Task: estimate the r2SCAN+rVV10 result for the reaction O-H* + HfCl4 → O-HfCl3* + HCl at a full inhibitor layer of 1,3-diisopropylimidazol-2-ylidene (bound by IiPr + H* → C9H17N2*; 0.7 per nm²) on amorphous SiO2 with 4.1 OH per nm² (1.45 nm² cell) (remark: not checked against measurements; one patch of a glass that a learned potential made; the slab has a lower form).
Answer: transition-state level, with the zero of energy at the separated reactants -1.35 eV, activation barrier relative to the adsorbed state 1.18 eV, increase in TS energy caused by the inhibitor, relative to the uninhibited surface, each at its best site -0.62 eV, energy of the adsorbed products relative to the separated reactants -2.20 eV and ΔE$_{rxn}$ (separated reactants → separated products) -1.82 eV

Task: estimate the rev-vdW-DF2//r2SCAN+rVV10 result for the reaction Hf(MeCp)2Me(OMe) → C14H19HfO* + H* (by C-H scission; Hf(MeCp)2Me(OMe) = methoxo(methyl)bis(methylcyclopentadienyl)hafnium) at a full inhibitor layer of butylphosphonic acid (bound by BuPO3H2 → PC4H10O3* + ½ H2; 5.7 per nm²) on clean (0001) surface of ruthenium (cell footprint 1.57 nm²) (remark: not checked against measurements; a surface atom is drawn up, over an unknown barrier; from a constrained structure, not a true saddle; the reference layer relaxed to a lower form).
Answer: transition-state level, with the zero of energy at the separated reactants 7.48 eV, activation barrier relative to the adsorbed state 8.07 eV and increase in TS energy caused by the inhibitor, relative to the uninhibited surface, each at its best site 9.21 eV

Q: What does optB88-vdW//r2SCAN+rVV10 give for the reaction butanal → C4H7O* + H* (as an enolate) on a-Al$_{2}$O$_{3}$ (7.2 OH/nm²) (cell footprint 1.11 nm²) (remark: r2SCAN+rVV10 missed its lab check on barriers; one patch of a glass that a learned potential made; the slab has a lower form)?
A: The transition-state level, with the zero of energy at the separated reactants is -0.20 eV.

Task: estimate the HSE06-D3(BJ)//r2SCAN+rVV10 result for the reaction N-[C2H6ClSi]* + Ru(EtCp)2 → N-Ru(EtCp)* + [C2H6ClSi]EtCp (Ru(EtCp)2 = bis(ethylcyclopentadienyl)ruthenium) at a full inhibitor layer of dichlorodimethylsilane (bound by SiMe2Cl2 + H* → SiC2H6Cl* + HCl; 2.6 per nm²), less one molecule per cell, on amorphous Si3N4 with 4.3 NH2 and 4.3 NH per nm² (1.16 nm² cell) (remark: not checked against measurements; from a constrained structure, not a true saddle; its edge-sharing tetrahedra may be unusually reactive; one patch of a glass that a learned potential made; the slab has a lower form).
Answer: transition-state level, with the zero of energy at the separated reactants 5.24 eV and activation barrier relative to the adsorbed state 6.25 eV

Q: What does rev-vdW-DF2//r2SCAN+rVV10 give for the reaction C2H5O* + H2 → EtOH + H* at a full inhibitor layer of ethanol (bound by EtOH → C2H5O* + ½ H2; 6.7 per nm²) on clean (110) surface of tungsten (cell footprint 1.48 nm²) (remark: r2SCAN+rVV10 missed its lab check on layers' densities and losses; a barrierless path may exist; the saddle may be that of another motion)?
A: The transition-state level, with the zero of energy at the separated reactants is 0.43 eV and the greatest barrier out of a local minimum on the reaction path is 1.57 eV.